CeAu4Cd2 (I4/mmm) was studied in r2SCAN meta-GGA, where its product of resistivity and electron mean free path along the least favourable axis equals 16.5 ×10⁻¹⁶ Ω m².
Within r2SCAN meta-GGA, the 237Np Mössbauer spectrum of RbNp(PO4)2 (C2/m) is found to have a neptunium isomer shift referenced to NpAl₂ of -36 mm/s.
hexagonal B₂Nd₃Ni₁₃ (P6/mmm, #191) was studied in r2SCAN meta-GGA, where its interband part of Im ε(ω) at a photon energy of 0.5 eV equals 95, its interband part of Im ε(ω) at a photon energy of 0.75 eV equals 68, its interband part of Im ε(ω) at a photon energy of 1 eV equals 51, its interband part of Im ε(ω) at a photon energy of 1.25 eV equals 36, its interband part of Im ε(ω) at a photon energy of 1.5 eV equals 31 and its interband part of Im ε(ω) at a photon energy of 2 eV equals 25.
orthorhombic Al₅Ba₂Zn₃ (Ibam, #72) was studied in r2SCAN meta-GGA, where its compression modulus equals 54 GPa.
Within r2SCAN meta-GGA, orthorhombic Ac₄O₄Se₃ (Amm2, #38) is found to have a valence-band separation E_v1 − E_v2 of 0.00 eV.
orthorhombic InPd₃Sr₄ (Pmm2, #25) was studied in r2SCAN meta-GGA (remark: metallic, and in good metals electrons carry most of the heat), where its bulk/shear modulus ratio equals 2.43, its longitudinal sound velocity equals 3.22 km/s, its transverse speed of sound equals 1.66 km/s, its average speed of sound equals 1.86 km/s, its Debye temperature equals 179 K and its minimal lattice thermal conductivity (k_min) equals 0.38 W m⁻¹ K⁻¹.
Within r2SCAN meta-GGA, HfNbAu (P4/nmm) is found to have a density of states at the Fermi level of 0.76 per eV per atom.
RaSn3S4 (Pm) was studied in r2SCAN+rVV10 shifted to the HSE06 gap, where its refractive index for 589 nm light polarised at an angle of 23° to the a-axis equals 3.35, its refractive index at 589 nm at 24° to the c axis equals 3.53 and its refractive index at 589 nm for light polarized along b equals 4.12.
Within r2SCAN meta-GGA, tetragonal Ca₂Ge₃Ir₄Mg (P-4m2, #115) is found to have a principal EFG component V_zz at the Ca site of 1.05 ×10²¹ V/m², a η_Q(Ca) of 0.15, an absolute value of the nuclear quadrupole coupling constant of calcium of 1.03 MHz, a Ca NQR frequency ν_NQR (highest line) of 0.221 MHz, a principal EFG component V_zz at the Mg site of 0.07 ×10²¹ V/m² and a η_Q(Mg) of 0.00.
Within r2SCAN+rVV10 shifted to the HSE06 gap, hexagonal NaPSn (P6₃mc, #186) is found to have a refractive index in the long-wavelength limit of 3.07, an electronic contribution to the dielectric constant of 9.39, a n at 589 nm of 3.75, a static electronic birefringence of 0.345, a birefringence at 589 nm of 0.392 and an E_onset (direct absorption, α = 1/μm) of 1.93 eV.
cubic AlCo₄Hf (F-43m, #216) was studied in r2SCAN meta-GGA, where its interband part of Im ε(ω) at a photon energy of 0.5 eV equals 96, its interband part of Im ε(ω) at a photon energy of 0.75 eV equals 61, its interband part of Im ε(ω) at a photon energy of 1 eV equals 60, its interband part of Im ε(ω) at a photon energy of 1.25 eV equals 40, its interband part of Im ε(ω) at a photon energy of 1.5 eV equals 24 and its interband part of Im ε(ω) at a photon energy of 2 eV equals 20.
tetragonal AgCa₂Cu₃P₄ (P-4m2, #115) was studied in r2SCAN meta-GGA, where its nearest-neighbour bond length d(Cu–P) equals 2.28 Å, its nearest-neighbour bond length d(Ag–P) equals 2.52 Å and its nearest-neighbour bond length d(Ca–P) equals 3.07 Å.
Within r2SCAN meta-GGA, orthorhombic AgAlAu₂ (Imm2, #44) is found to have a volume per atom of 16.7 Å^3/atom.
Within r2SCAN meta-GGA, Ta2Ni2Pt (P4/mbm) is found to have a stiffness coefficient c11 of 421 GPa, a stiffness coefficient c12 of 160 GPa, a stiffness coefficient c13 of 199 GPa, a stiffness coefficient c33 of 363 GPa, a stiffness coefficient c44 of 123 GPa and a stiffness coefficient c66 of 138 GPa.
orthorhombic CsDySe₃Zn (Cmcm, #63) was studied in r2SCAN+rVV10, where its effective hole mass parallel to a equals 0.26 m_e, its hole effective mass along the c axis equals 2.2 m_e and its m_h* (∥ b) equals 4.3 m_e.
Within r2SCAN meta-GGA, orthorhombic Rh₄Si₂Y (Pnma, #62) is found to have a ⟨V_Bader⟩(Y) of 12.9 Å3, a ⟨V_Bader⟩(Rh) of 17.2 Å3 and a ⟨V_Bader⟩(Si) of 10.8 Å3.
monoclinic AgHgSe (C2/m, #12) was studied in r2SCAN+rVV10 shifted to the HSE06 gap, where its calculated absorption onset relative to the band gap equals 0.53 eV, its E_onset (direct absorption, α = 10/μm) equals 2.13 eV and its ideal PCE at 0.5 μm absorber thickness (direct transitions only) equals 17.2 %.
Within r2SCAN meta-GGA, monoclinic RuSbTe (P2₁, #4) is found to have a stiffness coefficient c11 of 218 GPa, a stiffness coefficient c12 of 59.8 GPa, a stiffness coefficient c13 of 61.2 GPa, a stiffness coefficient c22 of 266 GPa, a stiffness coefficient c23 of 54.0 GPa and a stiffness coefficient c33 of 222 GPa.
rhombohedral AgCoS₂ (R3m, #160) was studied in HSE06 hybrid DFT, where its calculated bandgap equals 1.42 eV.
trigonal Ca₂In₇Mg₁₂ (P-3, #147) was studied in r2SCAN meta-GGA, where its stiffness coefficient c11 equals 84.6 GPa, its stiffness coefficient c12 equals 26.3 GPa, its stiffness coefficient c13 equals 33.1 GPa, its stiffness coefficient c33 equals 41.5 GPa, its stiffness coefficient c44 equals 25.6 GPa and its stiffness coefficient c14 equals -2.0 GPa.
Within r2SCAN+rVV10, monoclinic BaCeSe₄ (C2/m, #12) is found to have a NN Se–Se separation of 2.37 Å, a nearest-neighbour bond length d(Ce–Se) of 2.95 Å and a nearest-neighbour bond length d(Ba–Se) of 3.20 Å.
Within r2SCAN meta-GGA, tetragonal CrGeRh₂ (P4/mmm, #123) is found to have a nearest-neighbour bond length d(Rh–Cr) of 2.64 Å and a nearest-neighbour bond length d(Rh–Ge) of 2.64 Å.
Within r2SCAN meta-GGA, Y2Ni (Cmc21) is found to have a number of 4d electrons per yttrium atom in filled states of 2.1, an occupied Y 4d band centre relative to E_F of -1.56 eV, a number of 3d electrons per nickel atom in filled states of 8.9 and an occupied Ni 3d band centre relative to E_F of -1.97 eV.
Within r2SCAN+rVV10, rhombohedral ordered Hg₀.₅Cd₀.₅Br (R-3m, #166) is found to have a calculated bandgap of 1.85 eV.